Calculated properties

PBEsol on HSE06 geometries predicts that interstitial H (charge -1; 2.1 Å into the 4H-SiC from the interface at the C face (000-1) of 4H-SiC; nearest its centre are H at 0.0 Å, C at 1.1 Å and C at 1.9 Å) in a stack of nitrided SiO<sub>2</sub> film on the polar 4H-SiC surfaces (remark: atoms' shifts narrowly missed their lab check; one small model of the interface) has a defect-induced initial-state C 1s core-level shift for one atom 3.3 Å from the defect center of -0.30 eV, a defect-induced initial-state N 1s core-level shift for one atom 3.3 Å from the defect center of -0.39 eV, a defect-induced initial-state Si 2p core-level shift for one atom 3.4 Å from the defect center of -0.30 eV and a defect-induced initial-state O 1s core-level shift for one atom 3.4 Å from the defect center of -1.18 eV.